DFT results

Q: What does r²SCAN give for trigonal TiS$_2$ (titanium(IV) sulfide) in P-3m1, #164?
A: The net magnetic moment μ is 0.0 μB per atom.

Q: What does the learned potential PET-OMATPES, at its own relaxed structure and not DFT's give for rhombohedral KNi$_3$TlS$_2$ in R-3m, #166?
A: The V$_0$ (MLIP-relaxed structure) is 21.01 Å^3/atom, the MLFF-predicted E$_{form}$ after MLFF relaxation is -0.511 eV/atom and the machine-learned force field energy above the hull of competing phases at MLFF-optimised geometries is 60 meV/atom.